RbLiHgSe2 (I-4m2, tetragonal) / GGA-PBEsol / density: 5.719 g/cm3 / average distance from each atom to its closest neighbor: 2.865 Å / lattice parameter a: 4.306 Å / length of lattice vector c: 14.13 Å / average nearest-neighbor distance at the 4-coordinate Hg site: 2.679 Å
chalcopyrite magnesium germanium arsenide, P = 0.5 GPa / B1WC / V/N: 24.0 Å³/atom
LaRuAuGa2 (P4/nmm) / rVV10 / lowest zone-center optical phonon frequency (negative if imaginary): -87.69 cm^-1
Pt2Pd8MgInGe2 (I4/mmm), +3.6% biaxial strain in the (001) plane / GGA-PBEsol / V/N: 16.1 Å³/atom
Hg3CdS4 (Amm2) / Stillinger-Weber (force field) / modulus of rigidity (Hill average): 28.12 GPa / Young's modulus (Voigt–Reuss–Hill average): 73.96 GPa / Hill-averaged Poisson ratio: 0.315 / speed of sound (longitudinal, polycrystalline): 3.862 km s⁻¹ / S-wave velocity of the polycrystalline material: 2.007 km s⁻¹ / Debye temperature from elastic constants: 228.6 K
KNaPH (P3m1), +3% uniaxial strain along [11-20], other dimensions held / AM05 / theoretical minimum vertical band gap: 1.376 eV
TaIr3 (R-3m, rhombohedral) / rev-vdW-DF2 / theoretical E_gap: 0.00 eV
LuWN3 (C2/m, monoclinic) / GGA-PBEsol (remark: doubtful: the gap is so narrow that the bands may be inverted) / me*: 0.37 m0
Ga4In3N7 (R3m, rhombohedral) / HSE / ΔHf: 0.14 eV/atom
Sr3Ca3As4N2 (P-62m, hexagonal) / r2SCANh / theoretical minimum vertical band gap: 1.758 eV
Ba2CoCuN (P4/mmm, tetragonal), in the Ba2CoAuN lattice / r²SCAN / theoretical E_gap: 0.00 eV
Co4PtAl5 (P4/mmm, tetragonal) / HSE / theoretical E_gap: 0.00 eV
Au2ZnSiSe4 (Pmn21, orthorhombic), -2% strain applied along the [001] axis / GGA-PBEsol / me*: 0.22 m0
PbS (P63mc) / OFR2 / theoretical minimum vertical band gap: 0.428 eV [experiment: PbS (rocksalt, Fm-3m): smallest direct gap = 0.41 eV (300 K)]
ZrSnPt2Se8 (P1, triclinic) / LDA (VWN) / theoretical E_gap: 0.45 eV
HfZr7B4N4 (Cm, monoclinic) / r²SCAN / V/N: 12.8 Å³/atom
tellurium hexafluoride (Im-3m, cubic), P = 6 GPa / HSE06+D3 / theoretical minimum vertical band gap: 7.399 eV
SnGe5S6 (P2/m, monoclinic) / r²SCAN / average nearest-neighbor distance at the 6-coordinate S site: 2.734 Å
HfSnSe4 (P-3m1, trigonal), (0001)-plane biaxial strain: +2% / r2SCAN+D3(BJ) / V/N: 26.5 Å³/atom
Au3Pd (I4/mmm, tetragonal), in the Au3Cu lattice / r2SCAN+SOC (remark: doubtful) / average Fermi velocity: 9.755 10⁵ m/s
ludlamite H8Fe3P2O12 / GGA-PBEsol / lowest zone-center optical phonon frequency (negative if imaginary): -82.94 cm^-1
AlB4N5 (I-4, tetragonal), [001] axis strained by +3%, remaining dimensions unchanged / TASK / hole effective mass mh* harmonically averaged over directions: 0.563 m0
orthorhombic yttrium orthoaluminate / LAK / me*: 1.73 m0
BaAu4Se3 (Cmcm) / r²SCAN / ΔHf: -0.53 eV/atom